Simulation summary

At the r²SCAN level, VTiNb2S5O3 (Cm, #8) (remark: doubtful: the cell and its end members may not have kept one structure) shows an alloy formation enthalpy from the Cmmm parent compounds Nb2TiVO8 and Nb2TiVS8 of 58.67 meV per atom.